Calculated properties

crystal	system	method	remark	result
adsorbed Zn(C₂H₅)(hfac) on iridium (111)	hfac: hexafluoroacetylacetonate	RPBE//rev-vdW-DF2	the same calculation in rev-vdW-DF2 missed its lab check; some starts fell apart, so it may be short-lived	Ead (negative = bound) 0.10 eV; reaction energy of formation from solid zinc and the gases CH₄, H₂O, HF and H₂ 12.96 eV
the gas-phase reaction SiCl2(CH3)2 → SiCl(CH2)(CH3) + HCl	-	r²SCAN-D4//PBE0-D3(BJ)	the same calculation in ωB97M-V missed its lab check on main-group barriers; the saddle lies below the separated products	enthalpy barrier at 298 K for one step 306.5 kJ mol⁻¹
gas-phase reaction TaBr2 → TaBr + Br	-	ωB97M-V//PBE0-D3(BJ)	a ground state's spin is unsure; spin-orbit coupling is treated only roughly	ΔH_diss(298 K) of the bond 432.5 kJ mol⁻¹; reaction Gibbs free energy at 298 K and 1 bar 397 kJ mol⁻¹; reaction Gibbs free energy at 500 K and 1 bar 371 kJ mol⁻¹; reaction Gibbs free energy at 700 K and 1 bar 345 kJ mol⁻¹
monoclinic (P21/c) HfO2 with Ba on 3.12% of the cation sites and Nb on 6.25% of the cation sites	stress-free, one quasi-random Hf29Nb2BaO64 cell	LDA	-	average clamped static dielectric constant 18.9; minimum principal value of the static relative permittivity tensor at fixed strain 15.1; second-largest principal static permittivity at constant strain 19.9; largest eigenvalue of the static dielectric tensor at fixed strain 21.8